DFT results

AlGaSeSTe (space group Cc, #9) / SevenNet-0 (machine-learned potential) / modulus of rigidity (Hill average): 12.98 GPa / Young's modulus (Voigt–Reuss–Hill average): 31.85 GPa / frequency of the highest optical mode at Γ in the computed cell: 371.5 cm^-1 / formation energy referenced to the Cc phases of Ga2SeSTe and Al2SeSTe: 6.073 meV atom⁻¹ / polycrystalline Poisson's ratio ν (Hill average): 0.227 / v_L (polycrystal): 3.073 km s⁻¹
NbNiSi (space group Pnma) / SevenNet-l3i5 (machine-learned potential) / modulus of rigidity (Hill average): 81.49 GPa / Young's modulus (Voigt–Reuss–Hill average): 215.6 GPa / polycrystalline Poisson's ratio ν (Hill average): 0.323 / v_L (polycrystal): 6.541 km s⁻¹ / v_t (polycrystal): 3.345 km s⁻¹ / Debye temperature (elastic): 466.7 K
barium zinc nickel oxide (Ba3Zn2NiO6) (space group C2, #5) / r²SCAN / modulus of rigidity (Hill average): 34.86 GPa / Young's modulus (Voigt–Reuss–Hill average): 92.88 GPa / largest atomic spin magnetic moment: 1.554 μ_B / formation energy referenced to the P3121 phases of BaZnO2 and BaNiO2: 7.927 meV atom⁻¹ / polycrystalline Poisson's ratio ν (Hill average): 0.332 / v_L (polycrystal): 4.903 km s⁻¹
K2Na2ThO4 (space group C2/m) / MACE-MPA-0 (machine-learned potential) / modulus of rigidity (Hill average): 21.90 GPa / Young's modulus (Voigt–Reuss–Hill average): 55.47 GPa / polycrystalline Poisson's ratio ν (Hill average): 0.267 / v_L (polycrystal): 4.131 km s⁻¹ / v_t (polycrystal): 2.331 km s⁻¹ / Debye temperature (elastic): 288.1 K
La-Pt-Ga compound LaPtGa3 (space group I4mm, #107) / MACE-MPA-0 (machine-learned potential) / modulus of rigidity (Hill average): 35.71 GPa / Young's modulus (Voigt–Reuss–Hill average): 93.79 GPa / second-order elastic constant C11: 122.1 GPa / second-order elastic constant C12: 49.55 GPa / second-order elastic constant C13: 68.90 GPa / second-order elastic constant C33: 143.3 GPa
titanium rhodium silicide (Ti2RhSi2) (space group P4/mbm, #127) / MACE-MPA-0 (machine-learned potential) / modulus of rigidity (Hill average): 82.28 GPa / Young's modulus (Voigt–Reuss–Hill average): 209.6 GPa / second-order elastic constant C11: 252.3 GPa / second-order elastic constant C12: 101.0 GPa / second-order elastic constant C13: 118.9 GPa / second-order elastic constant C33: 209.1 GPa
Pt-Ni compound Pt4Ni5 (space group C2/m, #12) / EAM (force field) / modulus of rigidity (Hill average): 55.27 GPa / Young's modulus (Voigt–Reuss–Hill average): 152.4 GPa / polycrystalline Poisson's ratio ν (Hill average): 0.378 / v_L (polycrystal): 4.195 km s⁻¹ / v_t (polycrystal): 1.856 km s⁻¹ / Debye temperature (elastic): 269.8 K
Sc-Pt-Pd-Ga compound Sc2PtPdGa4 (space group Amm2, #38) / PET-OMAD-S (machine-learned potential) / modulus of rigidity (Hill average): 49.52 GPa / Young's modulus (Voigt–Reuss–Hill average): 130.1 GPa / polycrystalline Poisson's ratio ν (Hill average): 0.314 / v_L (polycrystal): 4.655 km s⁻¹ / v_t (polycrystal): 2.424 km s⁻¹ / Debye temperature (elastic): 317.2 K
ZrSi2O6 (space group C2/c, #15) / GGA-PBEsol / modulus of rigidity (Hill average): 53.02 GPa / Young's modulus (Voigt–Reuss–Hill average): 133.9 GPa / polycrystalline Poisson's ratio ν (Hill average): 0.262 / v_L (polycrystal): 6.873 km s⁻¹ / v_t (polycrystal): 3.901 km s⁻¹
Ca2MgHg3O6 (space group C2/m) / revPBE0 / modulus of rigidity (Hill average): 23.68 GPa / Young's modulus (Voigt–Reuss–Hill average): 64.29 GPa / frequency of the highest optical mode at Γ in the computed cell: 673.4 cm^-1 / formation energy referenced to the R-3m phases of MgHgO2 and CaHgO2: 17.42 meV atom⁻¹ / polycrystalline Poisson's ratio ν (Hill average): 0.357 / v_L (polycrystal): 3.970 km s⁻¹
RuCo2NiRh2Al6 (space group Pmm2, #25) / MACE-MPA-0 (machine-learned potential) / modulus of rigidity (Hill average): 103.8 GPa / Young's modulus (Voigt–Reuss–Hill average): 263.5 GPa / frequency of the highest optical mode at Γ in the computed cell: 393.4 cm^-1 / formation energy referenced to the Pmm2 phases of RuCo2Ni3Al6 and RuCo2Rh3Al6: 6.561 meV atom⁻¹ / polycrystalline Poisson's ratio ν (Hill average): 0.270 / v_L (polycrystal): 6.847 km s⁻¹
AuSnBi (space group P3m1) / PET-OMat-S (machine-learned potential) / modulus of rigidity (Hill average): 7.28 GPa / Young's modulus (Voigt–Reuss–Hill average): 20.66 GPa / second-order elastic constant C11: 55.75 GPa / second-order elastic constant C12: 33.28 GPa / second-order elastic constant C13: 39.21 GPa / second-order elastic constant C33: 47.03 GPa
CeY3Rh4P4 (space group C2) / PET-OMat-S (machine-learned potential) / modulus of rigidity (Hill average): 35.47 GPa / Young's modulus (Voigt–Reuss–Hill average): 97.92 GPa / frequency of the highest optical mode at Γ in the computed cell: 372.6 cm^-1 / formation energy referenced to the I41md phases of YRhP and CeRhP: 3.189 meV atom⁻¹ / polycrystalline Poisson's ratio ν (Hill average): 0.380 / v_L (polycrystal): 5.154 km s⁻¹
U2MoWB8 (space group Amm2) / PET-OMat-S (machine-learned potential) / modulus of rigidity (Hill average): 190.5 GPa / Young's modulus (Voigt–Reuss–Hill average): 453.6 GPa / frequency of the highest optical mode at Γ in the computed cell: 896.9 cm^-1 / formation energy referenced to the Cmmm phases of UMoB4 and UWB4: 0.263 meV atom⁻¹ / polycrystalline Poisson's ratio ν (Hill average): 0.191 / v_L (polycrystal): 6.681 km s⁻¹
AcLaTl2Te4 (space group P2/m) / SevenNet-l3i5 (machine-learned potential) / modulus of rigidity (Hill average): 10.09 GPa / Young's modulus (Voigt–Reuss–Hill average): 26.81 GPa / frequency of the highest optical mode at Γ in the computed cell: 110.7 cm^-1 / polycrystalline Poisson's ratio ν (Hill average): 0.329 / v_L (polycrystal): 2.441 km s⁻¹ / v_t (polycrystal): 1.232 km s⁻¹
Co-Pt-Cu compound Co2PtCu4 (space group P1, #1) / EAM (force field) / modulus of rigidity (Hill average): 58.65 GPa / Young's modulus (Voigt–Reuss–Hill average): 156.9 GPa / frequency of the highest optical mode at Γ in the computed cell: 274.9 cm^-1 / formation energy referenced to the R3 phases of Pt3Cu4 and Co3Cu4: -15.44 meV atom⁻¹ / polycrystalline Poisson's ratio ν (Hill average): 0.338 / v_L (polycrystal): 4.543 km s⁻¹
cadmium tin chloride (CdSnCl6) (space group R-3, #148) / GGA-PBEsol / modulus of rigidity (Hill average): 14.84 GPa / Young's modulus (Voigt–Reuss–Hill average): 37.52 GPa / second-order elastic constant C11: 40.99 GPa / second-order elastic constant C12: 12.46 GPa / second-order elastic constant C13: 20.65 GPa
strontium gold phosphide (SrAuP) (space group P213, #198) / SevenNet-0 (machine-learned potential) / modulus of rigidity (Hill average): 14.72 GPa / Young's modulus (Voigt–Reuss–Hill average): 40.39 GPa / second-order elastic constant C11: 66.96 GPa / second-order elastic constant C12: 45.24 GPa / second-order elastic constant C44: 18.06 GPa / polycrystalline Poisson's ratio ν (Hill average): 0.372
cesium potassium iodide (Cs2KI3) (space group P-3m1, #164) / PET-OMat-S (machine-learned potential) / modulus of rigidity (Hill average): 4.34 GPa / Young's modulus (Voigt–Reuss–Hill average): 11.17 GPa / second-order elastic constant C11: 13.83 GPa / second-order elastic constant C12: 5.25 GPa / second-order elastic constant C13: 7.00 GPa / second-order elastic constant C33: 12.75 GPa
Ga5NP3As (space group R3m) / PET-OMAD-S+D3(BJ) (machine-learned potential) / modulus of rigidity (Hill average): 44.18 GPa / Young's modulus (Voigt–Reuss–Hill average): 113.9 GPa / second-order elastic constant C11: 151.3 GPa / second-order elastic constant C12: 63.25 GPa / second-order elastic constant C13: 48.56 GPa / second-order elastic constant C33: 188.2 GPa
CsKS2 (space group Imm2) / r²SCAN / modulus of rigidity (Hill average): 3.83 GPa / Young's modulus (Voigt–Reuss–Hill average): 10.49 GPa / polycrystalline Poisson's ratio ν (Hill average): 0.370 / v_L (polycrystal): 2.714 km s⁻¹ / v_t (polycrystal): 1.232 km s⁻¹ / Debye temperature (elastic): 122.1 K
Cu2HPS4 (space group P1, #1) / PET-OMAD-S (machine-learned potential) / modulus of rigidity (Hill average): 29.07 GPa / Young's modulus (Voigt–Reuss–Hill average): 73.13 GPa / polycrystalline Poisson's ratio ν (Hill average): 0.258 / v_L (polycrystal): 4.906 km s⁻¹ / v_t (polycrystal): 2.803 km s⁻¹ / Debye temperature (elastic): 367.1 K
Pt-Au-Mg-Ag compound Pt4Au4MgAg7 (space group R3m, #160) / MACE-MPA-0 (machine-learned potential) / modulus of rigidity (Hill average): 36.04 GPa / Young's modulus (Voigt–Reuss–Hill average): 98.71 GPa / frequency of the highest optical mode at Γ in the computed cell: 222.5 cm^-1 / formation energy referenced to the R-3m phases of PtAuAg2 and PtAuMg2: -26.44 meV atom⁻¹ / polycrystalline Poisson's ratio ν (Hill average): 0.369 / v_L (polycrystal): 3.492 km s⁻¹
Sb2Te2Se3 (space group C2/m, #12) / SevenNet-l3i5+D3(BJ) (machine-learned potential) (remark: doubtful: it relaxed to a cell whose proportions differ from the given one's by over 8%) / modulus of rigidity (Hill average): 8.22 GPa / Young's modulus (Voigt–Reuss–Hill average): 20.95 GPa / frequency of the highest optical mode at Γ in the computed cell: 215.1 cm^-1 / formation energy referenced to the C2/m phases of Sb2Te5 and Sb2Se5: -24.27 meV atom⁻¹ / polycrystalline Poisson's ratio ν (Hill average): 0.275
HfTiB4 (space group I-4m2) / SevenNet-0+D3(BJ) (machine-learned potential) / modulus of rigidity (Hill average): 138.0 GPa / Young's modulus (Voigt–Reuss–Hill average): 353.7 GPa / second-order elastic constant C11: 426.0 GPa / second-order elastic constant C12: 181.2 GPa / second-order elastic constant C13: 176.6 GPa / second-order elastic constant C33: 521.6 GPa
lead cadmium tin selenide (PbCdSn2Se4) (space group C2/m, #12) / PET-MAD-S 1.6 (machine-learned potential) / modulus of rigidity (Hill average): 21.41 GPa / Young's modulus (Voigt–Reuss–Hill average): 55.61 GPa / polycrystalline Poisson's ratio ν (Hill average): 0.299 / v_L (polycrystal): 3.329 km s⁻¹ / v_t (polycrystal): 1.783 km s⁻¹ / Debye temperature (elastic): 197.8 K
ZnCd2HgTe4 (space group P-42m) / MACE-MPA-0 (machine-learned potential) / modulus of rigidity (Hill average): 13.90 GPa / Young's modulus (Voigt–Reuss–Hill average): 37.01 GPa / frequency of the highest optical mode at Γ in the computed cell: 146.5 cm^-1 / formation energy referenced to the P-43m phases of ZnHg3Te4 and ZnCd3Te4: 0.627 meV atom⁻¹ / polycrystalline Poisson's ratio ν (Hill average): 0.331 / v_L (polycrystal): 3.045 km s⁻¹
Ni2Nb4S8Te3Se (space group P1, #1) / rVV10 / modulus of rigidity (Hill average): 17.51 GPa / Young's modulus (Voigt–Reuss–Hill average): 45.62 GPa / frequency of the highest optical mode at Γ in the computed cell: 356.3 cm^-1 / formation energy referenced to the C2/m phases of NiNb2S4Se2 and NiNb2S4Te2: 0.470 meV atom⁻¹ / polycrystalline Poisson's ratio ν (Hill average): 0.303
Cr2Co3Ni3S8 (space group F222) / PET-OMat-S (machine-learned potential) / modulus of rigidity (Hill average): 25.39 GPa / Young's modulus (Voigt–Reuss–Hill average): 66.05 GPa / frequency of the highest optical mode at Γ in the computed cell: 459.6 cm^-1 / formation energy referenced to the P-43m phases of CrNi3S4 and CrCo3S4: -5.782 meV atom⁻¹ / polycrystalline Poisson's ratio ν (Hill average): 0.301 / v_L (polycrystal): 4.561 km s⁻¹
Ga3Al2N2P3 (space group I-4m2, #119) / GGA-PBEsol / modulus of rigidity (Hill average): 61.33 GPa / Young's modulus (Voigt–Reuss–Hill average): 155.8 GPa / second-order elastic constant C11: 209.5 GPa / second-order elastic constant C12: 52.41 GPa / second-order elastic constant C13: 86.04 GPa / second-order elastic constant C33: 151.4 GPa
PdPt3Se8 (space group R-3) / LDA (remark: doubtful: differences from other cells or methods may come from unequal k-meshes, smearings or other settings) / modulus of rigidity (Hill average): 37.40 GPa / Young's modulus (Voigt–Reuss–Hill average): 102.5 GPa / second-order elastic constant C11: 180.6 GPa / second-order elastic constant C12: 108.7 GPa / second-order elastic constant C13: 106.5 GPa / second-order elastic constant C33: 181.3 GPa
ordered Cd0.5Zn0.5Se (space group Pmn21, #31) / Stillinger-Weber (force field) / modulus of rigidity (Hill average): 30.41 GPa / Young's modulus (Voigt–Reuss–Hill average): 78.13 GPa / polycrystalline Poisson's ratio ν (Hill average): 0.284 / v_L (polycrystal): 4.264 km s⁻¹ / v_t (polycrystal): 2.341 km s⁻¹ / Debye temperature (elastic): 265.3 K